Crystal  Space group  System  Theory  Remark  Result
orthorhombic Rh₂Si  Pnma  off-center O_Si  r2SCAN  -  relaxation volume (192-site supercell) 0.2 Å³; distance from the defect atom to the nearest Rh atom 2.07 Å; displacement of the O defect atom from the center of its site 0.96 Å; Bader charge of the O defect atom -0.91 e
β-SiC  -  sodium interstitial defect (Naᵢ), in the lowest form on its migration path  r2SCAN  not checked against measurements  relaxation volume (charge +1, Fermi level at the valence band top) 14.7 Å³; relaxation volume (charge +1, Fermi level at the conduction band bottom) 14.2 Å³
orthorhombic TiSi₂  Cmcm  off-center H_Si, the 4c Si site whose nearest neighbor is Si at 2.51 Å  r2SCAN  -  relaxation volume (216-site supercell) -4.1 Å³; distance from the defect atom to the nearest Si atom 1.92 Å; displacement of the H defect atom from the center of its site 1.33 Å; Bader charge of the H defect atom -0.46 e
hexagonal GaN  -  fluorine substitutional on nitrogen (FN), in its lowest form at each charge  HSE06  not checked against measurements  relaxation volume (charge 0) 5.8 Å³; slope of the formation energy with tensile biaxial strain in the (001) plane (charge 0) -51 meV/%; slope of the formation energy with tensile strain under uniaxial stress along [100] (charge 0, minimum over orientations) -71 meV/%; slope of the formation energy with tensile strain under uniaxial stress along [100] (charge 0, maximum over orientations) 65 meV/%
zinc-blende SiGe  F-43m  C on Si's site next to interstitial H, an ordered alloy, in its lowest form at each charge  r2SCAN  not checked against measurements  relaxation volume (charge 0) -7.5 Å³; slope of the formation energy with tensile biaxial strain in the (001) plane (charge 0) 51 meV/%; slope of the formation energy with tensile strain under uniaxial stress along [110] (charge 0, minimum over orientations) -26 meV/%; slope of the formation energy with tensile strain under uniaxial stress along [110] (charge 0, maximum over orientations) 76 meV/%
β-Si₃N₄  P6₃/m  rhodium substitutional on silicon (RhSi), in its lowest form at each charge  r2SCAN  not checked against measurements  relaxation volume (charge +1, Fermi level at the valence band top) 5.9 Å³; relaxation volume (charge +1, Fermi level at the conduction band bottom) 8.2 Å³; slope of the formation energy with tensile biaxial strain in the (001) plane (charge +1, Fermi level at the valence band top) -117 meV/%; slope of the formation energy with tensile strain under uniaxial stress along [100] (charge +1, Fermi level at the valence band top, minimum over orientations) -82 meV/%; slope of the formation energy with tensile strain under uniaxial stress along [100] (charge +1, Fermi level at the valence band top, maximum over orientations) 2 meV/%
AuAl  P21/m  off-center Cl on Au's site, the 2e Au site whose nearest neighbor is Al at 2.61 Å, cell with β = 92°  r2SCAN  -  relaxation volume (240-site supercell) 7.4 Å³; distance from the defect atom to the nearest Al atom 2.30 Å; displacement of the Cl defect atom from the center of its site 0.99 Å; Bader charge of the Cl defect atom -1.05 e
monoclinic HfZrO₄  Pc  vacancy–vacancy defect pair (VO–VO), an ordered alloy, in its lowest form at each charge  r2SCAN  not checked against measurements  relaxation volume (charge +2, Fermi level at the valence band top) -2.1 Å³; relaxation volume (charge +2, Fermi level at the conduction band bottom) 2.1 Å³; slope of the formation energy with tensile biaxial strain in the (001) plane (charge +2, Fermi level at the valence band top) 50 meV/%; slope of the formation energy with tensile strain under uniaxial stress along [100] (charge +2, Fermi level at the valence band top) 7 meV/%